Simulation summary

Calculations on the (110) surface of YCrO4 (I41/amd) (ending in 2 O over YCr) with r²SCAN yield a directionally averaged tensile surface stress of 1.2 N/m.

Calculations on a (103)-oriented surface of Ruddlesden-Popper Sr<sub>3</sub>Fe<sub>2</sub>O<sub>6</sub> (top layer Sr, then 2 O) with r²SCAN+U yield a directionally averaged tensile surface stress of 1.4 N/m.

Calculations on the (10-2) surface of Sb3AsSe6 (P21/m) (ending in Se over Se and SbAsSe3) with r²SCAN+rVV10 yield a directionally averaged tensile surface stress of 0.0 N/m.

With r²SCAN, we obtain for a (103)-oriented surface of Ca<sub>3</sub>Pd<sub>2</sub>Ag (P4/mmm) (top layer Ca<sub>3</sub>Pd<sub>2</sub>Ag, then Ca<sub>3</sub>Pd<sub>2</sub>Ag) a directionally averaged tensile surface stress of 0.7 N/m.

With r²SCAN, we obtain for a (101)-oriented surface of Zr<sub>3</sub>Al<sub>2</sub> (P4<sub>2</sub>/mnm) (top layer Al, then Zr) a directionally averaged tensile surface stress of 1.4 N/m.

Calculations on a (100)-oriented surface of SrMgPd (Pnma) (top layer Sr, then Mg) with r²SCAN yield a directionally averaged tensile surface stress of 1.2 N/m.

With r²SCAN+rVV10, we obtain for a (100)-oriented surface of GaAl<sub>3</sub>Sb<sub>4</sub> (P-43m) (top layer a half-occupied layer of Al, then 2 Sb) a directionally averaged tensile surface stress of 1.1 N/m.

Calculations on the (010) surface of AgPtF5 (C2/c) (ending in 2 F over Ag) with r²SCAN yield a directionally averaged tensile surface stress of 0.1 N/m.

Calculations on the (100) surface of SrCu4S3 (Cmcm) (ending in SrCu4S3 over SrCu4S3) with r²SCAN yield a directionally averaged tensile surface stress of -0.4 N/m.

Calculations on a (100)-oriented surface of fcc Ni (top layer Ni, then Ni) with r²SCAN yield a directionally averaged tensile surface stress of 2.2 N/m.

Calculations on a (11-1)-oriented surface of SnC<sub>2</sub>O<sub>4</sub> (C2/c) (top layer SnO, then O) with r²SCAN+rVV10 yield a directionally averaged tensile surface stress of 0.1 N/m.

With r²SCAN+rVV10, we obtain for a (001)-oriented surface of BiGe<sub>4</sub>Te<sub>5</sub> (Immm) (top layer a half-occupied layer of BiTe, then Ge) a directionally averaged tensile surface stress of 0.2 N/m.

With r²SCAN, we obtain for a (100)-oriented surface of half-Heusler ThNiSn (top layer a half-occupied layer of Ni, then ThSn) a directionally averaged tensile surface stress of 0.2 N/m.

With r²SCAN, we obtain for a (021)-oriented surface of PdSeO<sub>4</sub> (C2/c) (top layer O, then a half-occupied layer of Pd and Se) a directionally averaged tensile surface stress of 0.2 N/m.

With r²SCAN, we obtain for a (010)-oriented surface of CrB-type TaB (top layer B, then Ta) a directionally averaged tensile surface stress of 3.1 N/m.

Calculations on the (0001) surface of La5Pb3 (P63/mcm) (ending in half a plane of La over La3Pb3) with r²SCAN yield a directionally averaged tensile surface stress of 0.3 N/m.